| formula | system | functional | remark | absolute IR intensity A per cell (E ∥ surface, both directions summed) [km/mol] |
|---|---|---|---|---|
| hydroxylated (101) face of α-cristobalite SiO2 with 4.9 OH nm⁻² present as single silanols | band of the C-H stretch of CH bonded to two C and O (one mode per cell) at the reacting site after the step O-SiMe3* + AlMe2(OiPr) → O-AlMe(OiPr)* + SiMe4 (earlier: SiMe3(NMe2) binds at O-H and loses NMe2 as HNMe2), 1.6 nm² cell | PBEsol | not checked against measurements; the product may have lower forms; rough, from few k-points | 13 |